AuSnBi (Cm) by PET-OMat-S (machine-learned potential) (remark: doubtful) => volume per atom 27.9 Å³ per atom
TlCuTiSe3 (P21/m, #11), using the TlCuTiTe3 cell parameters by HSE => nearest-neighbor distance averaged over all atoms 2.608 Å, Se-site bond distance averaged over the first neighbor shell 2.594 Å
TiCo7 (Fm-3m, #225), -2.25% biaxial strain parallel to (001) by SevenNet-0 (machine-learned potential) => ΔE vs. the undeformed cell 6.875 meV/atom, direction-averaged in-plane stress σip (positive for tension) -4.657 GPa
Co4Pt5In (P4/mmm, #123) by r²SCAN => E_f -0.16 eV per atom